1. bare (001) face of AlAs with the β-type centered (4×4) reconstruction, neutral In atom on Al's site, slab model with a 1.28 nm² lateral cell: ωB97M-V//r2SCAN+rVV10 (remark: r2SCAN+rVV10 missed its lab check) segregation energy from the ninth atomic layer to the third atomic layer (negative if favourable) -0.22 eV, segregation energy from the ninth atomic layer to the fifth atomic layer (negative if favourable) -0.04 eV, segregation energy from the ninth atomic layer to the seventh atomic layer (negative if favourable) -0.05 eV
2. bare (001) face of GaAs with the β-type centered (4×4) reconstruction, neutral Cd atom on Ga's site, slab model with a 1.28 nm² lateral cell: HSE06-D3(BJ)//r2SCAN+rVV10 (remark: r2SCAN+rVV10 missed its lab check; may include the trapping of the dopant's carrier) segregation energy from the ninth atomic layer to the third atomic layer (negative if favourable) -0.67 eV, segregation energy from the ninth atomic layer to the fifth atomic layer (negative if favourable) -0.13 eV